Calculated properties

* amorphous HfO2 with 6.7 OH per 100 Å² of surface, acetylacetone (enol) adsorbed, supercell area of 1.19 nm²: optB88-vdW//r2SCAN+rVV10 (remark: not checked against measurements; one patch of a glass that a learned potential made) molecular adsorption energy (negative if bound) -1.46 eV
* Ge(100)-(2×1):H,OH with one of each on every dimer and all OH along the same edge of the row, O atom (in ClMoO2; bonded to Mo; one of 2 alike) of the adsorbed product of the step O-H* + MoO2Cl2 → O-MoO2Cl* + HCl, adsorbed at a surface density of 0.78 × 10¹⁴ per cm²: HSE06 ΔSCF on r2SCAN+rVV10 geometries (remark: not checked against measurements; the product may have lower forms; less sure, as electrons probably drifted into a level that the hole pulls down) core-level O 1s binding-energy shift (relative to O bonded to Mo in gaseous MoO2Cl2) -3.11 eV
* WSi2 in I4/mmm, Si randomly substituted for W, defect-to-lattice-site ratio 5.8:100, corresponding to 17% of the tungsten positions: LDA on PBEsol geometries density of states at the Fermi level 0.24 states/(eV atom)
* GaN (wurtzite), Sr content 12.5% and Hf content 12.5% of cation sites, 0 GPa, Ga36Sr6Hf6N48 quasirandom supercell, single configuration: HSE (remark: the same calculation in r2SCAN+rVV10 missed its lab check) optical permittivity perpendicular to c 5.46, optical permittivity along c 5.57
* non-crystalline InGaZnO4, O atom (bonded to 2 In and 2 Ga; 2.96 Å from the defect) at an O vacancy (charge 0; the missing O was bonded to 2 Ga and 1 Zn; nearest metals Ga at 1.6 Å, Zn at 1.6 Å, Ga at 1.7 Å, Zn at 3.1 Å and In at 3.3 Å): r²SCAN (remark: not checked against measurements; a learned potential made the glass; with the core hole its sign may differ) initial-state O 1s binding-energy shift (relative to its element's mean in the defect-free film) 0.58 eV, initial-state O 1s binding-energy shift (relative to the same atom without the defect) 0.05 eV
* amorphous Si3N4 surface terminated with 4.3 NH2 and 4.3 NH per nm², etch step (*N)2SiF2 + HF(g) → (*N)SiF3 + *NH (HF breaking the Si-N back bond; once the site has reacted with 1 HF), reacting Si: initial d(Si-F) = 1.59, 1.61 Å, d(Si-N) = 1.73, 1.75 Å, 1.73 Å bond broken, 1.16 nm² supercell: RPBE//r2SCAN+rVV10 (remark: not checked against measurements; one patch of a glass that a learned potential made; one site of one small amorphous model; the surface is metastable, as it has a lower form) adsorption energy before reaction (negative if bound) -0.07 eV
* RuSi in Pm-3m, free-standing 0.56 nm diameter [111] nanowire, 10 atoms per repeat, as Ru5Si5: RPBE on rescaled r2SCAN geometries largest atomic magnetic moment 0.32 μB, lowest atomic magnetic moment (negative if opposed to the largest) -0.01 μB, net sum of the atomic magnetic moments (per 10-atom cell) 0.98 μB
* a free-standing (111) film of 5 cation layers cut from non-polar orthorhombic (Pbcn) ZrO2, indexed on a 5.0 × 5.6 × 5.2 Å cell, with 2 × (O replaced by 2 F) on each face per 48 Å² cell: r2SCAN+rVV10 (remark: not checked against measurements; the Pbcn crystal isn't quite a minimum; the k-mesh can miss a band edge) electron affinity (from the bulk band edge, mean of both faces) 3.90 eV
* aqueous Ge–H oxidation reaction between CH3C(O)OOH and the Ge(GeH3)3-H cluster model of Ge, 3 additional explicit water molecules, 1 M etchant, single-step oxidation: ωB97M-V/SMD//B3LYP-D4 (remark: this method missed its lab check; B3LYP-D4 and ωB97M-V disagree, so the saddle may be misplaced; probably too high, as this functional overestimates saddles with a long O-O bond; ωB97M-V's barriers for Ge and SiGe are far above those from measured etch rates) gas-phase electronic part of the Gibbs energy barrier at 25 °C 92.2 kJ/mol, continuum solvation part of the Gibbs energy barrier at 25 °C -21.5 kJ/mol, zero-point part of the Gibbs energy barrier at 25 °C -3.4 kJ/mol, thermal enthalpy part of the Gibbs energy barrier at 25 °C 2.9 kJ/mol, entropic (-TΔS) part of the Gibbs energy barrier at 25 °C 47.6 kJ/mol
* reaction AlH2Br(g) → AlHBr(g) + H(g): ωB97M-V//ωB97X-D3(BJ) (remark: not checked against measurements) bond dissociation energy at 0 K 3.58 eV
* amorphous Al2O3 with 7.2 OH per nm², reaction O-H* + PH2(tBu) → O-PH(tBu)* + H2 (PH2(tBu) = (tert-butyl)phosphine), 1.11 nm² cell: r2SCAN+rVV10 (remark: this method missed its lab check on barriers; a lower path may exist; one patch of a glass that a learned potential made; the slab has a lower form) activation barrier (from the adsorbed state) 2.54 eV, transition-state energy (relative to the separated reactants) 1.60 eV
* N interstitial in an electrode/dielectric/electrode stack of (010)-oriented monoclinic HfO2 between TiN(001), 2.1 angstrom from the electrode's outer atomic plane at interface no. 1, 9.4×10¹³ per square centimetre: LAK (remark: one site in one model; the defect moves or rebonds away from this site; includes a wider rearrangement of the stack; not checked against measurements) formation energy at the electrode's Fermi level (against N2 molecules) -3.53 eV
* 3C-SiC in F-43m, Gd on Si's site, charge -1, no free-carrier scattering, 1e20 defects/cm³: PBEsol (partly with r2SCAN force constants) + T-matrix and Boltzmann transport (remark: the same calculation in r2SCAN missed its lab check on dopants that give free carriers; from a small supercell, whose images affect the defect strongly) mean phonon-defect scattering rate from the mass change alone (2 THz) 2.4 ns⁻¹, mean phonon-defect scattering rate from the mass change alone (3 THz) 27 ns⁻¹, mean phonon-defect scattering rate from the mass change alone (4 THz) 380 ns⁻¹, mean phonon-defect scattering rate from the mass change alone (6 THz) 140 ns⁻¹, mean phonon-defect scattering rate from the mass change alone (8 THz) 68 ns⁻¹, mean phonon-defect scattering rate from the mass change alone (12 THz) 66 ns⁻¹
* (101) surface of α-cristobalite SiO2 with 4.9 Q³ silanols/nm², band of the O-H stretch of OH bonded to Si (2 modes per cell) at the reacting site before the step O-H* + SiMe2(NMe2)2 → O-SiMe(NMe2)2* + CH4, simulation cell of 1.6 nm²: rev-vdW-DF2 (remark: such values missed their lab check in r2SCAN+rVV10) harmonic wavenumber (intensity-weighted mean) 3622 cm-1
* the asymmetric 77° grain boundary (9 -5 -4 -3)/(-3 8 -5 -7) in hcp Ru: RPBE (remark: not checked against measurements) grain boundary energy 1.69 J/m²
* gas-phase reaction Ta(O)Et3 → Ta(O)HEt2 + C2H4: PBE0-D3(BJ) (remark: not checked against measurements) reaction enthalpy at 298 K 138.2 kJ/mol, reaction entropy at 298 K and 1 bar 136 J/(mol K)
* uncovered W(100) substrate, one impact of a neutral 8 eV He atom, normal incidence, impact parameters 0.93 Å to top-layer W and 1.44 Å to W at depth 1.5 Å, slab at 0 K, depth measured from the topmost host atom, positive inward: r2SCAN molecular dynamics (remark: one trajectory, not a mean) kinetic energy of the projectile (at 0.7 fs) 7.97 eV, kinetic energy of the projectile (at 4 fs) 7.90 eV, kinetic energy of the projectile (at 7.3 fs) 7.72 eV, kinetic energy of the projectile (at 10.7 fs) 6.93 eV, kinetic energy of the projectile (at 14.7 fs) 3.13 eV, kinetic energy of the projectile (at 15.4 fs) 3.45 eV
* substitutional F at the Al site 4.2 Å below the Al/Ni-terminated NiAl(110) surface, off-site relaxation of F: rev-vdW-DF2 (remark: this method missed its lab check on pure metals) substitution energy (F taken from gaseous HF minus ½ H2, Al returned to solid Al) 3.42 eV
* gaseous S(O)H2⁺, doublet, cation of: dihydridooxosulfur: ωB97X-D3(BJ) harmonic wavenumber (mode 1 of 6 in ascending order) 669 cm-1, harmonic wavenumber (mode 2 of 6 in ascending order) 934 cm-1, harmonic wavenumber (mode 3 of 6 in ascending order) 1066 cm-1, harmonic wavenumber (mode 4 of 6 in ascending order) 1228 cm-1, harmonic wavenumber (mode 5 of 6 in ascending order) 2551 cm-1, harmonic wavenumber (mode 6 of 6 in ascending order) 2592 cm-1
* zinc-blende InP, gold substitutional on indium (Au_In), charge state 0, 2 unpaired spins, defect concentration 1e20 cm⁻³: HSE06 (partly with r2SCAN force constants) + T-matrix and Boltzmann transport (remark: the same calculation in r2SCAN missed its lab check; leaves out scattering by the defect's spin or reorientation; from a small supercell, whose images affect the defect strongly) lattice thermal conductivity at 300 K (free paths limited by boundaries to 20 nm) 3.29 W/(m K), lattice thermal conductivity at 300 K (free paths limited by boundaries to 100 nm) 5.93 W/(m K), lattice thermal conductivity at 300 K (free paths limited by boundaries to 1000 nm) 8.37 W/(m K)
* amorphous In-Ga-Zn oxide (In:Ga:Zn = 3:1:1), O atom (neighbours In at 2.01 Å (which has 5 O), In at 2.07 Å (5 O), In at 2.08 Å (6 O); 2.83 Å from the defect) at an O vacancy (charge 0; the missing O was bonded to 3 In; nearest metals In at 1.7 Å, In at 1.8 Å, In at 2.2 Å, In at 3.2 Å and Ga at 3.6 Å), 1 eV broadening, energy scale calibrated to ZnO's measured peak: r2SCAN with a full core hole (remark: not checked against measurements; a learned potential made the glass) peak cross-section of the O K-edge absorption (1st of 4 peaks) 0.86 Mb, peak cross-section of the O K-edge absorption (2nd of 4 peaks) 0.69 Mb, peak cross-section of the O K-edge absorption (3rd of 4 peaks) 0.69 Mb, peak cross-section of the O K-edge absorption (4th of 4 peaks) 0.68 Mb
* gaseous Mo(NtBu)2(NMe2)2, name: bis(tert-butylimido)bis(dimethylamido)molybdenum: ωB97M-V without VV10//ωB97X-D3(BJ) (remark: not checked against measurements) mean static electronic polarizability 35.6 Å³
* GaN (wurtzite), Ca content 8.33% and Zr content 8.33% of cation sites, stress-free, one Ga40Ca4Zr4N48 SQS, most favourable unconstrained ferroelectric reversal path identified in a cell of 48 f.u.: r²SCAN (remark: not checked against measurements) switching barrier 87.5 meV per formula unit
* sinoite (Si2N2O), nitrogen vacancy (V_N), charge +2, spin 1/2, about C1 symmetry, nucleus: O with 2 Si at 1.59 to 1.65 Å, 1.59 Å from the atom with the most spin: r2SCAN on HSE06 geometries (remark: this charge is never the stable one; in a test radical the isotropic part was over 25% off the all-electron value) isotropic ¹⁷O hyperfine coupling a -30.8 MHz, axial ¹⁷O hyperfine coupling b (A∥ = a + 2b) -7.57 MHz
* the reaction SiN* → N* + Si* on Al-terminated Al3Ta(110): rev-vdW-DF2 (remark: this method missed its lab check; the top lies below the separated reactants or products) activation barrier from the adsorbed reactant 0.86 eV
* free pair of neutral palladium atoms, lowest-energy state found, ratio of the interatomic potential to the unscreened nuclear repulsion: scalar-relativistic r2SCAN (remark: not checked against measurements) screening function (0.35 Å apart) 0.0961, screening function (0.4 Å apart) 0.0753, screening function (0.45 Å apart) 0.0605, screening function (0.5 Å apart) 0.0497, screening function (0.6 Å apart) 0.0340, screening function (0.7 Å apart) 0.0228
* gas-phase reaction RuHI2 → RuI + HI: ωB97M-V//PBE0-D3(BJ) (remark: not checked against measurements; the saddle lies below the separated products; unsure, as CCSD(T) disagrees) activation enthalpy at 298 K (one step) 106.4 kJ/mol, Gibbs energy of activation at 298 K and 1 bar (one step) 103 kJ/mol, Gibbs energy of activation at 500 K and 1 bar (one step) 102 kJ/mol, Gibbs energy of activation at 700 K and 1 bar (one step) 101 kJ/mol
* interstitial H in amorphous In-Ga-Zn oxide (In:Ga:Zn = 2:2:1), charge -1, as a hydroxyl whose O is bonded to Ga at 1.88 Å, In at 2.13 Å, with the next O 2.03 Å from H: r²SCAN (remark: a learned potential made the glass; this method's wavenumbers just missed their lab check) harmonic O-H stretch wavenumber 3630 cm-1, O-H bond length 0.972 Å, Bader charge of H 0.61 e
* titanium at a Σ5 coincidence-site-lattice symmetric tilt boundary in fcc Al, (310) plane and [001] tilt axis, solute in place of Al, solute density per area 0.99 nm⁻²: LAK + Landauer transport (remark: the same calculation in r2SCAN missed its lab check on pure metals' clean boundaries; the solute hardly binds there; the solute's site lies off the boundary plane; may not be converged) specific resistance added to the clean boundary's 0.124 fΩ m², specific resistance 0.474 fΩ m², mean electron reflection probability 40.0 %, Landauer conductance per area 0.8448 ×10¹⁵ S/m²
* N vacancy near the interface of Si3N4 on the polar faces of GaN, a-Si3N4/GaN(0001) Ga-face, interface 1, 1.2 Å into the a-Si3N4, site bonded to 1 Ga and 2 Si: HISS (remark: one site in one model; a metastable level in HSE06; the glass itself may hold the carrier; the same calculation in HSE06 missed its lab check) transition level above valence band of GaN (+2/+1) 0.92 eV
* a single Co adatom on one layer of pseudomorphic Ru on Ta(110): GGA-PBEsol (remark: it's partly embedded in the top layer; functionals disagree on its spin; the clean slab's structure differs between functionals; the added element's arrangement is assumed) distance to the nearest Ru atom (at its lowest site) 2.28 Å, height above the clean surface's outermost atom (at its lowest site) 0.86 Å, Bader charge (at its lowest site) -0.19 e, magnitude of its Hirshfeld spin moment (at its lowest site) 0.00 μB
* ZnO (wurtzite), Li content 4.17% and Ga content 4.17% of cation sites, 0 GPa, Zn44Li2Ga2O48 quasirandom supercell, single configuration: r2SCAN+rVV10 effective coordination number of Zn 4.0, mean bond length of Zn 1.965 Å, effective coordination number of Li 4.0, mean bond length of Li 1.961 Å, effective coordination number of Ga 4.0, mean bond length of Ga 1.863 Å